Simulation summary

crystal, space group, case, method, remark, result
Ga7AlAs8, F-43m, "interstitial Mn, an ordered alloy", HSE06, a lower state may be missing; this method missed its lab check on levels, zero phonon line (hole capture at charge +1) 1.12 eV; relaxation energy (hole capture at charge +1) 0.55 eV; emission peak if radiative (hole capture at charge +1) 0.57 eV; emission width at 300 K (hole capture at charge +1) 0.41 eV
InAl3As4, P-43m, "P on In's site, an ordered alloy", r²SCAN with HSE06 band edges, -, zero phonon line (hole capture at charge 0) 1.20 eV; relaxation energy (hole capture at charge 0) 0.15 eV; mean phonon energy (hole capture at charge 0) 31 meV; lower bound on the Huang Rhys factor (hole capture at charge 0) 4.8; classical barrier to nonradiative capture (hole capture at charge 0) 1.86 eV; emission width at 300 K (hole capture at charge 0) 0.22 eV
corundum-type Ga2O3, -, point defect Au_i, r²SCAN with HSE06 band edges, a lower state may be missing; an unsure finite-size correction; a charge may not be stable; the guest may have taken a host atom's site, zero phonon line (hole capture at charge +2) 2.36 eV; relaxation energy (hole capture at charge +2) 1.01 eV; mean phonon energy (hole capture at charge +2) 52 meV; lower bound on the Huang Rhys factor (hole capture at charge +2) 19.3; classical barrier to nonradiative capture (hole capture at charge +2) 0.45 eV; emission width at 300 K (hole capture at charge +2) 0.62 eV
luzonite Ga3AlAs4, P-43m, "Ca on Al's site, an ordered alloy", HSE06, not converged with the cell's size; not checked against measurements, zero phonon line (electron capture at charge 0) 1.47 eV; relaxation energy (electron capture at charge 0) 0.22 eV; mean phonon energy (electron capture at charge 0) 19 meV; lower bound on the Huang Rhys factor (electron capture at charge 0) 11.7; classical barrier to nonradiative capture (electron capture at charge 0) 1.78 eV; emission peak if radiative (electron capture at charge 0) 1.25 eV
cristobalite-like GeSe2, I-42d, point defect Pb_Ge, r²SCAN+rVV10 with HSE06 band edges, -, zero phonon line (hole capture at charge -2) 1.56 eV; relaxation energy (hole capture at charge -2) 0.45 eV; mean phonon energy (hole capture at charge -2) 15 meV; lower bound on the Huang Rhys factor (hole capture at charge -2) 29.5; classical barrier to nonradiative capture (hole capture at charge -2) 0.69 eV; emission width at 300 K (hole capture at charge -2) 0.36 eV
rhombohedral BaO3Ti, -, point defect Nb_Ti, HSE06, this method missed its lab check on levels, zero phonon line (hole capture at charge 0) 3.45 eV; relaxation energy (hole capture at charge 0) 0.95 eV; mean phonon energy (hole capture at charge 0) 78 meV; lower bound on the Huang Rhys factor (hole capture at charge 0) 12.2; classical barrier to nonradiative capture (hole capture at charge 0) 1.64 eV; emission peak if radiative (hole capture at charge 0) 2.50 eV
rock-salt PbSe, Fm-3m, interstitial Cr, HSE06, a lower state may be missing; a charge may not be stable; this method missed its lab check on levels, zero phonon line (electron capture at charge +2) 0.51 eV; relaxation energy (electron capture at charge +2) 0.29 eV; mean phonon energy (electron capture at charge +2) 16 meV; lower bound on the Huang Rhys factor (electron capture at charge +2) 18.2; classical barrier to nonradiative capture (electron capture at charge +2) 0.04 eV
zinc-blende AlP, -, point defect I_P, HSE06, a charge may not be stable, zero phonon line (hole capture at charge +1) 1.90 eV; relaxation energy (hole capture at charge +1) 0.32 eV; mean phonon energy (hole capture at charge +1) 32 meV; lower bound on the Huang Rhys factor (hole capture at charge +1) 10.1; classical barrier to nonradiative capture (hole capture at charge +1) 1.93 eV; emission peak if radiative (hole capture at charge +1) 1.58 eV
wurtzite BeO, -, point defect Ag_i, r²SCAN with HSE06 band edges, a lower state may be missing; the guest may have taken a host atom's site; the carriers may be the host's own, zero phonon line (hole capture at charge 0) 6.54 eV; relaxation energy (hole capture at charge 0) 1.20 eV; emission width at 300 K (hole capture at charge 0) 0.83 eV
zinc-blende CdTe, F-43m, point defect Sb_Cd, DD-RSH-CAM, a lower state may be missing, zero phonon line (hole capture at charge 0) 1.53 eV; relaxation energy (hole capture at charge 0) 0.60 eV; mean phonon energy (hole capture at charge 0) 9 meV; lower bound on the Huang Rhys factor (hole capture at charge 0) 68.6; classical barrier to nonradiative capture (hole capture at charge 0) 0.37 eV; emission peak if radiative (hole capture at charge 0) 0.94 eV
MgZnSe2 (magnesium zinc selenide), P-4m2, "point defect Pd_Mg, an ordered alloy", r²SCAN+rVV10 with HSE06 band edges, -, zero phonon line (hole capture at charge -1) 1.73 eV; relaxation energy (hole capture at charge -1) 0.26 eV; mean phonon energy (hole capture at charge -1) 24 meV; lower bound on the Huang Rhys factor (hole capture at charge -1) 10.9; classical barrier to nonradiative capture (hole capture at charge -1) 2.04 eV; emission width at 300 K (hole capture at charge -1) 0.29 eV
ferroelectric LiO3Ta, -, point defect Au_Ta, HSE06, a charge may not be stable, zero phonon line (electron capture at charge -1) 2.76 eV; relaxation energy (electron capture at charge -1) 1.24 eV; mean phonon energy (electron capture at charge -1) 79 meV; lower bound on the Huang Rhys factor (electron capture at charge -1) 15.8; classical barrier to nonradiative capture (electron capture at charge -1) 0.47 eV; emission peak if radiative (electron capture at charge -1) 1.52 eV
InAlP2 (indium aluminum phosphide), P-4m2, point defect Ir_In, HSE06, -, zero phonon line (hole capture at charge -1) 1.34 eV; relaxation energy (hole capture at charge -1) 0.18 eV; mean phonon energy (hole capture at charge -1) 36 meV; lower bound on the Huang Rhys factor (hole capture at charge -1) 5.1; classical barrier to nonradiative capture (hole capture at charge -1) 1.80 eV; emission peak if radiative (hole capture at charge -1) 1.15 eV
Pb2ZrTiO6, R3m, Mn on Zr's site, r²SCAN with HSE06 band edges, this method missed its lab check on levels, zero phonon line (hole capture at charge -1) 1.97 eV; relaxation energy (hole capture at charge -1) 1.15 eV; mean phonon energy (hole capture at charge -1) 58 meV; classical barrier to nonradiative capture (hole capture at charge -1) 0.15 eV; emission width at 300 K (hole capture at charge -1) 0.68 eV
Al4AsSb3, P-43m, "point defect Rh_Al, an ordered alloy", DD-RSH-CAM, a lower state may be missing, zero phonon line (electron capture at charge +1) 1.14 eV; relaxation energy (electron capture at charge +1) 0.13 eV; mean phonon energy (electron capture at charge +1) 25 meV; lower bound on the Huang Rhys factor (electron capture at charge +1) 5.3; classical barrier to nonradiative capture (electron capture at charge +1) 1.97 eV; emission peak if radiative (electron capture at charge +1) 1.01 eV
Ga3AlP4 (gallium aluminum phosphide), P-43m, "point defect Ba_Al, an ordered alloy", HSE06, not checked against measurements, zero phonon line (electron capture at charge 0) 1.41 eV; relaxation energy (electron capture at charge 0) 0.31 eV; mean phonon energy (electron capture at charge 0) 20 meV; lower bound on the Huang Rhys factor (electron capture at charge 0) 15.1; classical barrier to nonradiative capture (electron capture at charge 0) 0.99 eV; emission peak if radiative (electron capture at charge 0) 1.10 eV